Computed values

DFT (PBE) predicts that TaMoW2 (P4/mmm) (remark: doubtful) has a ⟨v_F⟩ of 7.574 10⁵ m/s.